At the GGA-PBEsol level, O-deficient t-HfO₂ (P42/nmc) with 1.56% of O sites vacant and uncompensated (fully relaxed Hf₃₂O₆₃ supercell) (remark: the same calculation in r2SCAN+rVV10 missed its lab check) shows an energy above the polar orthorhombic phase (Pca2_1) of 72.9 meV per formula unit.